* the reaction Cu(acac)2* → Cu(acac)* + acac* on Al-terminated θ-CuAl2(001) precovered with 1.6 CH3CH(CH2)CH3 per nm², 1.83 nm² cell, acac: acetylacetonate: rev-vdW-DF2 (remark: the surface itself rearranges; counts from the reactant's rearranged layer) length of the breaking Cu-O bond in the transition state 2.29 angstrom, magnitude of the TS imaginary frequency with the slab atoms held fixed 40 cm-1, Bader charge on the adsorbate in the transition state (net) -3.65 e, ZPVE correction to the forward barrier height -0.01 eV